First-principles data

[r2SCAN + transition-state theory with a kT/h prefactor] near-interface oxygen vacancy in a-SiO2/a-InGaZnO4, 1.2 Å into the amorphous InGaZnO4 from interface 2, total charge +1, reaction: H in the O vacancy → the vacancy + H on a nearby anion (remark: one path at one site in one model; not checked against measurements): log₁₀ of the forward reaction rate (s⁻¹) including zero-point energy at 125 °C = 0.9, log₁₀ of the forward reaction rate (s⁻¹) including zero-point energy at 400 °C = 6.1
[r2SCAN meta-GGA] low-density a-InGaZnO4 model with ρ = 4.75 g·cm⁻³, In atom (bonded to 4 O; to 5 O without the defect; 2.62 Å from the defect) at an O vacancy holding one H (charge -1; as H on metal; the missing O was bonded to 3 In; nearest metals In at 2.0 Å, In at 2.6 Å, In at 2.9 Å, Zn at 3.1 Å and In at 3.6 Å) (remark: such values missed their lab check, which had only other elements; a learned potential made the glass; metals trap two of the electrons, and in HSE06 such forms are almost never as stable as charge +1): C_Q (e²qQ/h) of ¹¹⁵In = 505 MHz, EFG asymmetry parameter η = 0.25
[ωB97M-V/SMD//B3LYP-D4 with 12 explicit outer waters and a learned potential's vibrations] the aqueous conversion of [Cd(C2H7NO)(H2O)4]²⁺ (octahedral, singlet, ligand bound by 1 alcohol OH and 1 amine N, protonated at coordinated alcohol O) to [Cd(C2H7NO)(H2O)5]²⁺ (octahedral, singlet, ligand bound by 1 amine N, protonated at alcohol O), balanced by liquid water; ligand, in any protonation state: ethanolamine (remark: not checked against measurements; unsure by about 10 kJ/mol): standard free energy change ΔG° at 25 °C = 13.0 kJ mol⁻¹
[optB88-vdW//rev-vdW-DF2] surface reaction NH2(ads) + O(ads) → NH(ads) + OH(ads) on γ-TiAl(110), Al-terminated (remark: the same calculation in rev-vdW-DF2 missed its lab check; the saddle has no imaginary mode on a rigid slab; a lower minimum lies just before the saddle): activation energy relative to the separately adsorbed reactants = 1.04 eV